Computed values

Within HSE06, rhombohedral Al4 Cu1 Pt1 Rh2 (space group R-3m, #166) is found to have an electronic density of states near the Fermi level (within about 0.2 eV) of 0.169 states/eV per atom, an isotropic shear modulus μ (Hill approximation) of 75.68 GPa, a VRH-averaged elastic modulus E of 200.4 GPa, an elastic constant C11 of 321.5 GPa, an elastic constant C12 of 133.7 GPa and an elastic constant C13 of 114.7 GPa.
tetragonal As3 In4 Sb1 (space group P-4m2, #115) was studied in r2SCAN0, where its theoretical VBM–CBM gap equals 1.09 eV.
tetragonal Pd1 Rh1 (space group P4/mmm, #123) (lattice parameters set to RhNi values) was studied in r²SCAN, where its phonon contribution to the basal-plane electrical resistivity at 300 K equals 3.621 micro-ohm cm, its phonon resistivity ρph parallel to c at T = 300 K equals 3.430 micro-ohm cm, its λ equals 0.286 and its mean free path le of conduction electrons at 300 K equals 11.93 nm.
LaAlSeS (space group Pm) was studied in HISS, where its theoretical VBM–CBM gap equals 0.93 eV.
Within vdW-DF-C09, tetragonal Ga2 Sc1 Zr3 (space group P-4m2, #115) (remark: doubtful: it includes the strain energy of another functional's geometry) is found to have a formation enthalpy of -0.41 eV/atom.
Within r²SCAN, tetragonal Ru1 Ta1 (space group P4/nmm, #129) is found to have a theoretical density of 14.67 g/cm^3, an avg. NN distance rNN of 2.618 Å, a cell parameter a of 3.151 Å, a c of 6.430 Å and a mean bond length between the Ta site and its 8 nearest neighbours of 2.749 Å. In experiments on Ru1 Ta1 (L1_0, P4/mmm), the density is 14.83 g/cm³.
rock-salt PbTe (space group Fm-3m) (+3.6% uniaxial strain along [111]) was studied in PBEsol, where its ΔE vs. the undeformed cell equals 5.468 meV/atom and its uniaxial normal stress (compression negative) equals 1.499 GPa.
tetragonal Ir1 Ni1 Si1 (space group P4_2/mmc, #131) was studied in PBEsol (remark: without LO-TO splitting), where its highest Γ-point phonon frequency equals 451 1/cm.
Within HISS, tetragonal Ga2 O4 Sc1 Se2 Y1 (space group I4mm, #107) (remark: doubtful: it includes the strain energy of another functional's geometry) is found to have an YGaO2Se–ScGaO2Se mixing energy (P4mm endmembers as reference) of -1.140 meV/atom.
Within r²SCAN, tetragonal Ag1 Cu1 Pt1 (space group I4mm, #107) is found to have a ρ × λ parallel to the c axis of 12.28 10⁻¹⁶ Ω m².
Within evGW0@r2SCAN, CaY2SnO6 (space group R3) is found to have a theoretical smallest valence-to-conduction band gap at the same k-point of 6.017 eV.
Within PBEsol, LaTaNi2Ge2 (space group P-3m1) is found to have a bulk resistivity at room temperature of 58.3 micro-ohm cm.